Simulation summary

[GGA-PBEsol] Li3Sn (space group Fm-3m): density = 3.36 g/cm³, states at Fermi level = 0.32 per eV per atom
[r²SCAN+rVV10] HfCuSiAs (space group P4/nmm): density = 9.12 g/cm³, energy above competing phases = 2 meV/atom, cohesive energy = 5.29 eV/atom, states at Fermi level = 0.15 per eV per atom
[r²SCAN] HgTh2N2 (space group I4/mmm): density = 10.59 g/cm³, energy above competing phases = -34 meV/atom, cohesive energy = 5.90 eV/atom, states at Fermi level = 0.32 per eV per atom
[vdW-DF3-opt2] Bi2CdTcO6 (space group R3): density = 8.62 g/cm³, energy above competing phases = 70 meV/atom
[rev-vdW-DF2] WI4F2 (space group C2/m), without spin polarization: density = 5.80 g/cm³, states at Fermi level = 0.085 per eV per atom
[r²SCAN+rVV10] BaSb2S4 (space group Imm2): density = 4.48 g/cm³, energy above competing phases = 77 meV/atom, cohesive energy = 3.81 eV/atom
[r²SCAN] KCrTe2 (space group R-3m): density = 4.85 g/cm³, energy above competing phases = -38 meV/atom, cohesive energy = 3.03 eV/atom
[r²SCAN] RuPdAl2 (space group Fm-3m): density = 8.02 g/cm³, cohesive energy = 5.24 eV/atom, states at Fermi level = 0.36 per eV per atom